With r2SCAN+rVV10, we obtain for the etch step (*O)SiF3 + HCl(g) → *OH + SiClF3(g) (HCl breaking the last Si-O back bond; once the site has reacted with 2 HF) on α-cristobalite SiO2(101) with 4.9 NH2 per nm² (1.63 nm² cell) (remark: the surface is metastable, as it has a lower form) a newly formed O–H bond distance in the product state of 0.97 angstrom.